{"compound": "sillenite-type Bi12TiO20", "system": "gap: HSE06, wavelength: 589, thickness: 500", "method": "r2SCAN with spin-orbit coupling, by independent particles and with the shift to HSE06's gap, where absorption reaches 1 per μm", "remark": "by direct transitions alone, 0.28 eV above the indirect gap", "photon energy at α = 1 × 10⁴ cm⁻¹ including spin-orbit coupling (SOC) [eV]": 3.52}